When orthorhombic zinc aluminate [Cmcm] is calculated with PBEsol, the average high-frequency dielectric constant is 3.804 and the long-wavelength refractive index n$_{∞}$ averaged over polarisation directions is 1.950. Experiment gives ZnAl2O4 (phase not stated) a refractive index of 1.805 (at 589 nm).

When orthorhombic PbSn$_{2}$TeO$_{4}$Br$_{2}$ [Amm2] is calculated with PBEsol, the average high-frequency dielectric constant is 7.282 and the long-wavelength refractive index n$_{∞}$ averaged over polarisation directions is 2.699.

When sphalerite zinc telluride is calculated with PBEsol (remark: doubtful), the average high-frequency dielectric constant is 9.081 and the long-wavelength refractive index n$_{∞}$ averaged over polarisation directions is 3.014. When it is measured, the electronic permittivity is 7.28 (300 K) and the refractive index is 2.7 (cubic, at 10600 nm).

When monoclinic ordered Sn$_{0.75}$Si$_{0.25}$O$_{2}$ [P2/m] is calculated with PBEsol, the average high-frequency dielectric constant is 4.425 and the long-wavelength refractive index n$_{∞}$ averaged over polarisation directions is 2.103.

When AlSiO3 [P-31m] is calculated with PBEsol, the average high-frequency dielectric constant is 3.145, the long-wavelength refractive index n$_{∞}$ averaged over polarisation directions is 1.773 and the refractive index difference n$_{e}$ − n$_{o}$ is 0.026.

When monoclinic GaZnCuS$_{3}$ [Cm] is calculated with PBEsol (remark: doubtful), the average high-frequency dielectric constant is 8.034 and the long-wavelength refractive index n$_{∞}$ averaged over polarisation directions is 2.834.

We ran PBEsol on Rb$_{2}$KCu$_{3}$As$_{2}$ [R-3m, No. 166] and found that its average high-frequency dielectric constant is 7.410 and its long-wavelength refractive index n$_{∞}$ averaged over polarisation directions is 2.722.

We ran LDA on NaCaP [F-43m] and found that its average high-frequency dielectric constant is 6.155, its long-wavelength refractive index n$_{∞}$ averaged over polarisation directions is 2.481 and its refractive index difference n$_{e}$ − n$_{o}$ is 0.000.

When Ge3Si3N8 [Cc] is calculated with r²SCAN+D3(BJ), the average high-frequency dielectric constant is 4.369 and the long-wavelength refractive index n$_{∞}$ averaged over polarisation directions is 2.090.

We ran N12 on LiRhSe2 [P-3m1] (remark: doubtful) and found that its average high-frequency dielectric constant is 20.32 and its long-wavelength refractive index n$_{∞}$ averaged over polarisation directions is 4.508.

When CsRbNaYCl6 [F-43m] is calculated with PBEsol, the average high-frequency dielectric constant is 2.790, the long-wavelength refractive index n$_{∞}$ averaged over polarisation directions is 1.670 and the refractive index difference n$_{e}$ − n$_{o}$ is 0.000.

When Y3In3Se2S4 [P1] is calculated with r²SCAN (remark: doubtful: this method may have relaxed the cell to another structure than the given one), the average high-frequency dielectric constant is 7.280.